Computed values

At the HSE06 level, Se on Ge's site in Al2GeSe (I-42d) (remark: further charges may be stable) shows a (2+/0) CTL above the VBM of 1.28 eV and a (2+/0) CTL below the CBM of 0.53 eV. At the r2SCAN+rVV10 level, Sr2CaBi2(0001) surface (P-3m1) (Sr-terminated, with Bi beneath) shows a mean of the two principal surface stresses (tension positive) of 0.4 N/m. According to r2SCAN+rVV10, W3Te2Se4(0001) surface (P-6m2) (Se-terminated, with W, Se and Te beneath, from the bulk band edges) has an ionization potential (IP) of 4.8 eV. According to r²SCAN, a dilute Co impurity in B31 nickel monosilicide (remark: it replaces Ni; with a chemical potential of -0.85 eV for the replaced atom) has an E_sol relative to the pure solute element of -0.83 eV. At the r2SCAN+rVV10 level, a randomly substituted solid solution of AgInSe1.792S0.208 (I-42d) shows a formation enthalpy of -0.5 eV atom⁻¹. At the r²SCAN level, Sr2PdIrO6(1 0 0) surface (C2/m) (Sr-terminated, with O beneath) shows a surface energy σ of 1.2 J/m2. According to r2SCAN with HSE06 band edges, V_Y in yttrium metaborate (YB3O6) (Ibam) has a no-phonon line energy for electron trapping by the defect in charge state -2 of 4.09 eV, a Franck-Condon shift dFC for capture of an electron by a center of charge -2 of 1.78 eV, an average phonon energy ⟨ħω⟩ for electron trapping at a defect of charge -2 of 101 meV, a classical electron capture barrier ΔEb (initial charge -2) of 0.75 eV, a vertical emission energy for radiative electron capture by the -2 state of 2.31 eV and a luminescence band width at 300 K for capture of an electron by the defect with charge -2 of 1.02 eV. According to r2SCAN with HSE06 band edges, V_O in BaSi(PO4)2 (C2/m) (site 4i at 0.32 0 0.88, in the growth that favours it most) (remark: further charges may be stable) has a defect formation energy at the valence band maximum (q = +2) of -3.63 eV, a defect formation energy at the valence band maximum (q = +1) of -0.68 eV, a defect formation energy at the valence band maximum (q = -1) of 8.44 eV, a defect formation energy at the valence band maximum (q = -2) of 15.22 eV, a defect formation energy at the valence band maximum (q = -3) of 22.97 eV and a defect formation energy at the valence band maximum (q = -4) of 30.81 eV. According to r²SCAN, Mg2RhZn(1 0 0) surface (Cmcm) (Mg-terminated, with RhZn beneath) has a WF of 3.3 eV. At the r2SCAN+rVV10 level, BaPd2Sb2(1 0 1) surface (I4/mmm) (Sb-terminated, with Pd beneath) shows a WF of 4.5 eV. According to DD-RSH-CAM, Mo_C in 4H-carborundum (site 2b at 1/3 2/3 0.44) (remark: further charges may be stable) has an acceptor ionization energy (0/-) of 3.16 eV and a (0/-) CTL below the CBM of 0.20 eV. According to r2SCAN with HSE06 band edges, V_Hf in Hf2ON2 (P1) (site 1a at 0.3 0.04 0.75) (remark: further charges may be stable) has a no-phonon line energy for electron trapping by the defect in charge state +2 of 1.75 eV, a Franck-Condon shift dFC for capture of an electron by a center of charge +2 of 0.99 eV, an average phonon energy ⟨ħω⟩ for electron trapping at a defect of charge +2 of 78 meV, a lower bound on the HR factor for electron capture at charge +2 of 12.6, a classical electron capture barrier ΔEb (initial charge +2) of 0.14 eV and a vertical emission energy for radiative electron capture by the +2 state of 0.76 eV. According to r²SCAN, the (20-1) surface of Mn3Au11 (C2/m) (ending in half a plane of Au over half a plane of Au, half a plane of Au, Au, Au and Mn) has a local moment on the manganese atoms nearest the surface of 4.31 Bohr magnetons. At the r2SCAN+rVV10 level, Ba3TiS5(1 0 1) surface (I4/mcm) (terminated by a half layer of S, with Ba beneath) shows a surface energy σ of 0.6 J/m2. At the HSE06 level, the (101) surface of Rb2PdH4 (P42/mnm) (ending in Rb over 2 H, from the bulk band edges) shows an ionization potential (IP) of 5.0 eV. According to HSE06, the Ge_Al-Si_Al complex in corundum (aluminum(III) oxide) has a total magnetic moment in charge state +2 of 0 Bohr magnetons, a total magnetic moment in charge state 0 of 0 Bohr magnetons and a total magnetic moment in charge state -2 of 0 Bohr magnetons.